{"formula": "Pd5Mg", "sg": "P-62m", "case": "in the RuPd5 lattice", "xc": "DFT (r2SCAN)", "average distance from each atom to its closest neighbor [Å]": 2.737, "average distance from the Mg site to its 12 nearest neighbors [Å]": 2.751}
{"formula": "RbAu3Si", "sg": "R3m", "case": "+1.5% biaxial strain in the (11-20) plane, other dimensions held", "xc": "hybrid DFT (HSE06)", "average distance from each atom to its closest neighbor [Å]": 2.660, "minimum first-shell coordination distance d_min of Si [Å]": 2.461, "longest Si bond length in the first coordination shell [Å]": 2.667}
{"formula": "CuAg2SbS4", "sg": "I-4", "case": "in the Ag2CuAsS4 lattice", "xc": "DFT (r2SCAN)", "average distance from each atom to its closest neighbor [Å]": 2.315, "average distance from the Sb site to its 4 nearest neighbors [Å]": 2.367}
{"formula": "Rb2NaP", "sg": "P63/mmc", "case": "+1.5% biaxial strain in the (0001) plane, other dimensions held", "xc": "hybrid DFT (HSE06)", "average distance from each atom to its closest neighbor [Å]": 3.346, "minimum first-shell coordination distance d_min of Rb [Å]": 3.589, "longest Rb bond length in the first coordination shell [Å]": 3.832}
{"formula": "FeGe2 (iron digermanide)", "sg": "I4/mcm", "case": "+2.4% biaxial strain parallel to (110), zero out-of-plane strain", "xc": "DFT (r2SCAN)", "average distance from each atom to its closest neighbor [Å]": 2.566, "minimum first-shell coordination distance d_min of Fe [Å]": 2.513, "longest Fe bond length in the first coordination shell [Å]": 2.610}
{"formula": "Nb2Hf2N3", "sg": "Imm2", "case": "in the Hf2W2N3 lattice", "xc": "DFT (r2SCAN)", "average distance from each atom to its closest neighbor [Å]": 2.149, "average distance from the Nb site to the atoms in its nearest-neighbour shell [Å]": 2.189}
{"formula": "Pb5S2Se3", "sg": "I4/mmm", "case": "+3% biaxial strain parallel to (001), zero out-of-plane strain", "xc": "hybrid DFT (HSE06)", "average distance from each atom to its closest neighbor [Å]": 3.010, "minimum first-shell coordination distance d_min of Pb [Å]": 2.930, "longest Pb bond length in the first coordination shell [Å]": 3.140}
{"formula": "AlGa3PSb3", "sg": "Cm", "case": "+2% biaxial strain parallel to (010), zero out-of-plane strain", "xc": "DFT (r2SCAN)", "average distance from each atom to its closest neighbor [Å]": 2.547, "minimum first-shell coordination distance d_min of Ga [Å]": 2.416, "longest Ga bond length in the first coordination shell [Å]": 2.746}
{"formula": "Hf2SnAs3", "sg": "P-4m2", "case": "on the lattice of Hf2GeAs3", "xc": "DFT (r2SCAN)", "average distance from each atom to its closest neighbor [Å]": 2.698, "average distance from the Sn site to its 8 nearest neighbors [Å]": 2.779}
{"formula": "Al2SbAs", "sg": "P4/mmm", "case": "+2.4% uniaxial strain along [110], other dimensions held", "xc": "DFT (r2SCAN)", "average distance from each atom to its closest neighbor [Å]": 2.744, "minimum first-shell coordination distance d_min of Al [Å]": 2.744, "longest Al bond length in the first coordination shell [Å]": 2.834}
{"formula": "NiSnF6", "sg": "R-3", "case": "-3% uniaxial strain along [0001], other dimensions held", "xc": "hybrid DFT (HSE06)", "average distance from each atom to its closest neighbor [Å]": 1.970, "minimum first-shell coordination distance d_min of Sn [Å]": 1.966, "longest Sn bond length in the first coordination shell [Å]": 1.966}
{"formula": "AlHg2", "sg": "P21/m", "case": "in the Ag2Al lattice", "xc": "DFT (PBEsol)", "average distance from each atom to its closest neighbor [Å]": 2.684, "average distance from the Hg site to its 12 nearest neighbors [Å]": 2.877}
{"formula": "TaLuN2O", "sg": "Ima2", "case": "in the LaTaN2O lattice", "xc": "DFT (PBEsol)", "average distance from each atom to its closest neighbor [Å]": 2.080, "average distance from the Lu site to its 5 nearest neighbors [Å]": 2.366}
{"formula": "Sn3CuSr", "sg": "I4mm", "case": "in the SrCuGe3 lattice", "xc": "DFT (r2SCAN)", "average distance from each atom to its closest neighbor [Å]": 2.564, "average distance from the Sn site to the atoms in its nearest-neighbour shell [Å]": 2.649}
{"formula": "Sn4HfS6Se4", "sg": "P3m1", "case": "+1.5% biaxial strain parallel to (0001), zero out-of-plane strain", "xc": "r²SCAN+D3(BJ)", "average distance from each atom to its closest neighbor [Å]": 2.628, "minimum first-shell coordination distance d_min of Se [Å]": 2.671, "longest Se bond length in the first coordination shell [Å]": 2.692}
{"formula": "NaH3N3C3O3Cl", "sg": "R3m", "case": "-2.25% biaxial strain in the (0001) plane, other dimensions held", "xc": "DFT (r2SCAN)", "average distance from each atom to its closest neighbor [Å]": 1.274, "minimum first-shell coordination distance d_min of N [Å]": 1.028, "longest N bond length in the first coordination shell [Å]": 1.028}